First-principles data

1. Ag<sub>3</sub>In<sub>2</sub>BiO<sub>6</sub> in C2/m, no. 12, neutral interstitial bismuth (Bi<sub>i</sub>), 36-atom supercell, referenced to the pure elements: LDA (remark: doubtful: it includes the strain energy of another functional's geometry) defect formation energy 1.63 eV